Simulation summary

Zr2TiS6 (P-3m1), N substituting for S (site 2 of 3), 1 in 24 by r2SCAN+D3(BJ) → a 3.578 Å, unit-cell parameter c 17.15 Å, mean dopant-site bond length (CN = 3) 2.063 Å, per-atom volume change ΔV/V0 -2.004 %
orthorhombic CrIr3(001) surface (Pmmn), slab thickness = 9.3 Å by TM → vacuum work function 5.24 eV